First-principles data

According to PBE, WSiC₂ (P3m1, No. 156) has a formation enthalpy of 0.27 eV atom⁻¹.

At the PET-OMAD-S (machine-learned potential) level, zinc-blende hafnium nitride shows a formation enthalpy of -1.60 eV atom⁻¹. Experiment gives HfN (Fm-3m) a formation enthalpy of -369.3 kJ/mol, or -1.914 eV/atom (298 K).